We ran DFT-r2SCAN on an In atom (with a share of the trapped electrons; neighbours O at 2.22, 2.28, 2.34, 2.40 and 2.43 Å; nearest metal In at 3.03 Å; 2.95 Å from the defect) at interstitial H (charge -1; as a hydroxyl; nearest metals In at 2.6 Å, In at 2.7 Å, In at 2.9 Å, Ga at 3.1 Å and In at 3.3 Å) in InGaZnO₄ (amorphous, low density, 5.53 g/cm³) (remark: such values missed their lab check, which had only other elements; a learned potential made the glass; metals trap two of the electrons, and in HSE06 such forms are almost never as stable as charge +1) and found that its ¹¹⁵In NMR quadrupolar coupling parameter C_Q is -266 MHz and its asymmetry η_Q of the quadrupole coupling tensor is 0.39.